{"compound": "monoclinic MgSnO2", "space_group": "#6", "system": "Al(Sn) (site 2 of 3), 1 in 6", "method": "HSE", "remark": "doubtful: the run may have ended in a false, metastable or unconverged electronic or spin state", "calculated largest energy gap near the Fermi level [eV]": 1.810, "calculated highest occupied to lowest unoccupied eigenvalue gap [eV]": 0.000, "total spin moment ms of the cell [Bohr magnetons]": 0.255, "maximum local spin moment [Bohr magnetons]": 0.054}
{"compound": "tetragonal Pb2ZnO3", "space_group": "#99", "method": "rev-vdW-DF2", "unit-cell parameter a [angstrom]": 4.006}